DFT results

Crystal  System  Functional  Remark  Outward kinetic energy left to the Al(OH) once it has escaped (estimated after a recoil of 12.62 eV) [eV]
AlN(0001) fully capped at the top Al atoms by OH (three in four) and H$_2$O (one in four)  recoil ejection of Al(OH) from the surface, recoil group: whole Al(OH), direction: outward normal, Al-N bonds to surface: 3, depth of group's Al below highest atom: 2.28 Å, cell: 1.00 nm², temperature: 0 K  r2SCAN molecular dynamics  not checked against measurements; may be off, as the trajectory didn't conserve energy well  0.35